DFT results

| formula | symmetry | case | theory | result | expt. |
|---|---|---|---|---|---|
| Cu2FeRhO4 | P2/m | gap: HSE06, wavelength: 193, thickness: 500 | r2SCAN+U | calculated Kane energy of the transition across the least direct gap 0.00 eV | - |
| ScTiGaAl5 | P4/mmm | - | r2SCAN | net moment 0.0 μB/atom | - |
| CaCuOI2 | C2/m | nonmagnetic calculation | r2SCAN+rVV10 | volume 26 Å³/atom | - |
| BaAu2SnTe4 | P-421c | - | Boltzmann equation in the hybrid HSE06 | share of the lattice thermal conductivity that is tunnelling between modes at 300 K by the Boltzmann equation in HSE06 32.47 %; ratio of the best direction's lattice thermal conductivity to the worst's at 300 K by the Boltzmann equation in HSE06 2.02; lattice thermal conductivity in its worst direction at 300 K by the Boltzmann equation in HSE06 0.17 W/(m K); mean width of the phonons, as a share of their frequency, at 300 K by the Boltzmann equation in HSE06 4.52 %; mean lattice thermal conductivity in HSE06 at 300 K 0.28 W/(m K) | - |
| CdZn3Mn4S8 | P1 | - | r2SCAN with the gap of HSE06, with independent particles | film's extinction coefficient k at 193 nm 1.24; film's refractive index n at 193 nm 2.36 | - |
| sapphire (aluminum(III) oxide) | - | (01-12) surface plane | r2SCAN | surface energy 1.9 J/m2 | Al2O3 (R-3c): mean surface energy = 1 J/m² (from equilibrium with liquid nickel, sessile drop) |
| Sn3WO6 | P-1 | - | HSE06 | calculated least direct gap 2.89 eV; density 6.04 g/cm³; energy above competing phases 24 meV/atom | - |
| MgSc2O4 | Imma | - | r2SCAN | volume 12 Å³/atom | - |
| In7As5S3 | R3m | - | r2SCAN+rVV10, from the elastic constants | longitudinal sound speed of a polycrystal 3.97 km/s; shear sound speed of a polycrystal 2.16 km/s; Debye temperature from the elastic constants 234 K | - |
| In3Sn | Pm-3m | - | PBEsol | energy of formation 0.0 eV/atom | - |
| Ti3BeB5 | Imma | - | r2SCAN | phonon-limited resistivity at 300 K 17 μΩ cm | - |
| NaBa4Y2B8O18IBr2 | P42nm | - | r2SCAN | energy of formation -2.9 eV/atom | - |
| NaCoPtO4 | Imma | - | r2SCAN | volume 11 Å³/atom | - |
| Heusler Ru2TiSn | Fm-3m | - | r2SCAN | bulk modulus 225 GPa | - |
| SrSe2 | P63/mmc | - | r2SCAN, without spin-orbit coupling, at 300 K | density-of-states mass of the electrons 0.70 mₑ; density-of-states mass of the holes 3.39 mₑ | - |
| TiTa3C2N2 | R-3m | - | PBEsol | volume 10 Å³/atom | - |
| Ca2OBr2 | Ibam | carriers: electrons | HSE06 | electron mass in HSE06, in the lightest direction 0.31 mₑ; electron mass in HSE06, in the heaviest direction 0.39 mₑ; assured density-of-states mass of the electrons in HSE06 0.35 mₑ; complexity factor of the electrons in HSE06 1; assured complexity factor of the electrons in HSE06 1; least vertical distance from the electrons' band to the next, near its edge, in HSE06 1.45 eV | - |
| YMgGe | P-62m | - | r2SCAN | net moment 0.3 μB/atom | - |
| ZnGa2GeN4 | I-4 | temperature: 300 | HSE06 | lattice thermal conductivity in its best direction at 300 K by the Boltzmann equation in HSE06 89.49 W/(m K); mean lattice thermal conductivity with one isotope of each element at 300 K by the Boltzmann equation in HSE06 99.72 W/(m K); share of the heat-carrying phonons' scattering that is by four-phonon collisions at 300 K by the Boltzmann equation in HSE06 3.0 %; free path beyond which half of the heat is carried at 300 K by the Boltzmann equation in HSE06 363.1 nm; lattice thermal conductivity along a at 300 K by the Boltzmann equation in HSE06 89.49 W/(m K); lattice thermal conductivity along b at 300 K by the Boltzmann equation in HSE06 89.49 W/(m K) | - |
| cubic spinel zinc aluminum sulfide | - | - | G0W0@r2SCAN, with spin-orbit coupling where it matters, at 300 K | density-of-states mass of the holes by G0W0 5.68 mₑ | - |
| CsTaW2N6 | I41/amd | - | HSE06 | calculated band gap 1.9 eV | - |
| CaNd2Te8Se2 | P-4m2 | - | r2SCAN | spin polarisation of the current, negative for the minority spin 0.00 %; lowest plasma frequency of any direction 0.24 eV; highest plasma frequency of any direction 8.62 eV; resistivity times mean free path 16.0 10⁻¹⁶ Ω m²; resistivity times mean free path, along the best axis 10.7 10⁻¹⁶ Ω m²; root-mean-square Fermi velocity 15.48 10⁵ m/s | - |
| Ca2ScPt7P3 | I-4m2 | (001) surface plane | r2SCAN | surface energy 1.3 J/m2 | - |
| Cd3Te2S | Cc | - | HSE06 | least vertical distance from the electrons' band to the next, near its edge, in HSE06, up to 5 eV 1.23 eV; mean mass of the heavier carrier in HSE06 0.55 mₑ | - |
| Sc4Nb4MoC4N5 | P-3m1 | - | PBEsol | bulk modulus 274 GPa | - |
| Lu2AsTe | P63/mmc | - | r2SCAN+rVV10 | spin polarisation of the current, negative for the minority spin 0.00 %; root-mean-square Fermi velocity 5.76 10⁵ m/s; lowest plasma frequency of any direction 1.30 eV; resistivity times mean free path 21.0 10⁻¹⁶ Ω m²; resistivity times mean free path, along the best axis 14.7 10⁻¹⁶ Ω m²; resistivity times mean free path, along the worst axis 148.2 10⁻¹⁶ Ω m² | - |
| TlAuO2 | Imma | - | r2SCAN | bulk modulus 74 GPa | - |
| NaGa3N3H | P3m1 | - | HSE06 | calculated band gap 2.0 eV | - |
| CsYP2Se6 | P312 | - | DD-r2SCANH with spin-orbit coupling | calculated band gap 3.9 eV | - |
| Ti4ZnC3 | P63/mmc | spin-orbit: if heavy | r2SCAN | resistivity at 300 K of a square wire 8 nm wide in r2SCAN, with any correction for spin-orbit coupling 34.2 μΩ cm | - |
| MgAl4S7 | F-43m | - | a fit to the RPA's screening (on r2SCAN's bands) | inverse range of the screening 1.19 Å⁻¹ | - |
| NaAgI2 | R-3m | element: Ag | r2SCAN+rVV10, harmonic | lowest optical phonon at Γ (negative if imaginary) by r2SCAN 50 cm⁻¹; highest phonon at Γ without the LO shift by r2SCAN 154 cm⁻¹; lowest phonon among the waves that double the cell (negative if imaginary) by r2SCAN 28 cm⁻¹; most imaginary phonon (negative, or 0 if there is none) by r2SCAN 0 cm⁻¹; top of the phonon spectrum by r2SCAN 185 cm⁻¹; mean phonon frequency by r2SCAN 81 cm⁻¹ | - |